| Compound | Space group | System | Method | Remark | Result |
|---|---|---|---|---|---|
| SnMo$_2$S$_5$Se | Cm | biaxial ε$_∥$ = -3%, (001) plane | DFT (LDA) | doubtful | ΔE vs. the undeformed cell 13.31 meV atom⁻¹ |
| Na2Pd3O4 | Immm | +2% uniaxial strain along [001] | DFT-PBEsol | - | ΔE vs. the undeformed cell 1.509 meV atom⁻¹; σ (uniaxial, tension positive) 1.945 GPa |
| BaWSe$_4$ | I4$_1$/amd | biaxial ε$_∥$ = +1%, (001) plane | DFT-PBEsol | - | ΔE vs. the undeformed cell 0.903 meV atom⁻¹; mean biaxial stress (tension positive) 0.398 GPa |
| alpha-trisilicon tetranitride | P31c | strained +2.25% in shear between [0001] and [11$\bar{2}$0] | PET-OMat-S+D3(BJ) (machine-learned potential) | - | ΔE vs. the undeformed cell 2.091 meV atom⁻¹; shear stress 2.816 GPa |